Computed values

Formula	Space group	Functional	Remark	Excess enthalpy over a mechanical mixture of P4/mbm TiV2Ge2 and P4/mbm ZrV2Ge2 [meV per atom]
ordered Zr0.5Ti0.5V2Ge2	P4/m, No. 83	AM05	doubtful: it includes the strain energy of another functional's geometry	6.911